Task: estimate the r2SCAN result for Nb2ReTc (Fm-3m).
Answer: bulk resistivity at room temperature 4.5 μΩ cm

Q: What does r²SCAN+rVV10 give for LiMgBi (F-43m)?
A: The calculated density is 5.87 g/cm³, the cohesive energy (E_coh) is 2.31 eV/atom and the D(EF) is 0.215 per eV per atom.